At the r2SCAN + T-matrix and Boltzmann transport level, a substitutional Zn impurity at the C site (Zn_C) in beta-SiC (defect charge +1, spin moment 3 μB, phonon-electron scattering not included) (remark: this method missed its lab check on dopants that give free carriers; the defect's scattering is probably a little low; leaves out scattering by the defect's spin or reorientation; may not be converged in the phonon mesh) shows a κ_lat(300 K) at a defect concentration of 1×10¹⁷ cm⁻³ of 501 W/mK, a lattice component of the thermal conductivity at 300 K with 1 × 10¹⁸ defects per cm³ of 476 W/mK, a lattice thermal conductivity (LTC) with 1 × 10^19 defects/cm^3 at T = 300 K of 386 W/mK and a lattice thermal conductivity (LTC) with 1 × 10^20 defects/cm^3 at T = 300 K of 213 W/mK.